r2SCAN, from the Fermi surface predicts that B$_2$CN in Pmma has a mean plasma frequency of 5.70 eV.